Simulation summary

## HgZnSiSe4 (I-4), neutral mercury vacancy, 35 atoms per supercell
r²SCAN+rVV10 results
remark: doubtful
net spin moment of the cell: 1.949 μB

## Sb2Se2Te, bromine-for-tellurium substitution in a sheet, in-plane ε_xx = ε_yy = +1.5%, 1/7 substitution
DFT (PBE) results
remark: doubtful
net spin moment of the cell: 0.248 μB
largest spin moment on one atom: 0.009 μB

## ordered Ga0.5Al1.5O3 (R3), neutral gallium vacancy, 40 atoms per supercell
DFT (PBEsol) results
net spin moment of the cell: 3 μB
largest spin moment on one atom: 0.393 μB

## ordered Ge0.25Si0.75O2 (C2/m), boron-for-silicon substitution (site 2 of 2), 1 out of 9
vdW-DF results
remark: doubtful: the moment doesn't fit the electron count, so bands are partly filled on this k-mesh
net spin moment of the cell: 0.708 μB
largest spin moment on one atom: 0.202 μB

## ordered W0.5Mo0.5STe (Cm), antimony-for-molybdenum substitution, 1 out of 6
DFT-LDA results
remark: doubtful
net spin moment of the cell: 0.481 μB
largest spin moment on one atom: 0.115 μB

## BN (Cmc21), silicon-for-nitrogen substitution, doped at 1 in 16, biaxially strained by +1.6% in the (11-20) plane
TPSS results
net spin moment of the cell: 1 μB
largest spin moment on one atom: 0.181 μB

## 2H-MoSe2, neutral hydrogen interstitial, 24 atoms per supercell
DFT-LDA results
remark: doubtful
net spin moment of the cell: 0.000 μB
largest spin moment on one atom: 0.000 μB

## InGaAlP3 (Cm), neutral aluminum vacancy, 36 atoms per supercell
RPBE results
remark: doubtful: the moment doesn't fit the electron count, so bands are partly filled on this k-mesh
net spin moment of the cell: 1.251 μB
largest spin moment on one atom: 0.107 μB

## LiSrN (P42/mmc), neutral Sr interstitial, 24-atom cell
r2SCAN meta-GGA results
remark: doubtful
net spin moment of the cell: 0.008 μB

## SrCeO3 (P3m1), neutral strontium vacancy, 45 atoms per supercell
DFT (PBE) results
net spin moment of the cell: 2 μB
largest spin moment on one atom: 0.425 μB

## W3MoO12 (P4), N substituting for O (site 4 of 6), 4.17% N
AM05 results
net spin moment of the cell: 1.003 μB
largest spin moment on one atom: 0.507 μB

## ordered Ge0.25Si0.75C (P3m1), neutral germanium vacancy, 32 atoms per supercell
DFT (PBE) results
remark: doubtful: the moment doesn't fit the electron count, so bands are partly filled on this k-mesh
net spin moment of the cell: 0.563 μB
largest spin moment on one atom: 0.162 μB

## 2H-SiC (P63mc), In substituting for Si, under -0.75% of biaxial strain in the (0001) plane, 1 in 18
DFT (PBEsol) results
remark: doubtful
net spin moment of the cell: 0.300 μB
largest spin moment on one atom: 0.017 μB

## CaMnO3 (Pnma), N substituting for O (5-fold site), 4.17% N
optB88-vdW results
remark: not the ground state
net spin moment of the cell: 23 μB
largest spin moment on one atom: 2.693 μB

## rhombohedral Al4C3, neutral carbon vacancy (6-fold site), 28 atoms per supercell
revPBE results
remark: doubtful
net spin moment of the cell: 0.480 μB
largest spin moment on one atom: 0.018 μB

## marcasite-type FeSe2, neutral copper interstitial, 24 atoms per supercell
DFT (PBE) results
remark: doubtful: the moment doesn't fit the electron count, so bands are partly filled on this k-mesh
net spin moment of the cell: 0.799 μB
largest spin moment on one atom: 0.115 μB

## KNiPS4 (P42/mnm), neutral nickel vacancy (site 2 of 2), 28 atoms per supercell
WC results
remark: doubtful: the moment doesn't fit the electron count, so bands are partly filled on this k-mesh
net spin moment of the cell: 1.333 μB
largest spin moment on one atom: 0.320 μB

## AlBN2 (P3m1), neutral aluminum vacancy, (0001)-oriented, in-plane biaxial strain of -1%, supercell size 36 atoms
DFT (PBE) results
net spin moment of the cell: 3 μB
largest spin moment on one atom: 0.690 μB

## HgSO4, gallium-for-mercury substitution in a sheet, 1 out of 4
DFT (PBE) results
net spin moment of the cell: 1 μB

## MoSSe (P-6m2), neutral Mo vacancy (next to 6 S), 24-atom cell
rev-vdW-DF2 results
remark: doubtful: the moment doesn't fit the electron count, so bands are partly filled on this k-mesh
net spin moment of the cell: 1.79 μB
largest spin moment on one atom: 0.248 μB

## rutile-type MnF2, chromium-for-manganese substitution, 1 out of 8
DFT (PBE) results
net spin moment of the cell: 1 μB
largest spin moment on one atom: 4.546 μB

## ScAlN2 (P3m1), S substituting for N (next to 3 Al and 1 Sc), 1 in 18
DFT-LDA results
remark: doubtful
net spin moment of the cell: 0.009 μB
largest spin moment on one atom: 0.002 μB

## ZnSiO3 (C2/m), neutral zinc vacancy, 30 atoms per supercell
DFT (PBE) results
net spin moment of the cell: 2 μB
largest spin moment on one atom: 0.242 μB

## ZnFe2O4 (I41/amd), neutral antisite iron on the zinc sublattice, 28 atoms per supercell
DFT (PBE) results
remark: doubtful: the moment doesn't fit the electron count, so bands are partly filled on this k-mesh
net spin moment of the cell: 5.101 μB
largest spin moment on one atom: 3.815 μB

## In6P5As (C222), germanium-for-phosphorus substitution (site 1 of 3), dopant: Ge, 10%
r2SCAN meta-GGA results
remark: doubtful
net spin moment of the cell: 0.222 μB
largest spin moment on one atom: 0.055 μB

## ordered Hf0.5Zr0.5SiO4 (I-4m2), antimony-for-silicon substitution (site 1 of 2), 1 out of 6
DFT (PBE) results
remark: doubtful
net spin moment of the cell: 0.375 μB
largest spin moment on one atom: 0.110 μB

## HfSeS (P-3m1), I substituting for Se (site 1 of 2), 1 in 16
r²SCAN+D3(BJ) results
remark: doubtful
net spin moment of the cell: 0.307 μB
largest spin moment on one atom: 0.032 μB

## α-cristobalite SiO2 (P41212), B substituting for Si, 1 in 8
DFT-LDA results
net spin moment of the cell: 1 μB
largest spin moment on one atom: 0.187 μB

## BiFe2AlO6 (R3), Ti substituting for Fe (site 1 of 2), 1 in 8
DFT (PBE) results
remark: doubtful: the moment doesn't fit the electron count, so bands are partly filled on this k-mesh
net spin moment of the cell: 5.001 μB
largest spin moment on one atom: 3.742 μB

## ordered IrCl1.5Br1.5 (Pm), selenium-for-chlorine substitution (site 6 of 6), 1 out of 12
r²SCAN+rVV10 results
net spin moment of the cell: 1 μB
largest spin moment on one atom: 0.330 μB

## CoCl2 (I-42d), gallium-for-cobalt substitution, 1 out of 10
DFT (PBE) results
net spin moment of the cell: 2.003 μB
largest spin moment on one atom: 2.323 μB

## MgCdZn2O4 (P3m1), neutral Zn vacancy (site 4 of 4), 48-atom cell
DFT-LDA results
remark: doubtful: the moment doesn't fit the electron count, so bands are partly filled on this k-mesh
net spin moment of the cell: 1.528 μB
largest spin moment on one atom: 0.280 μB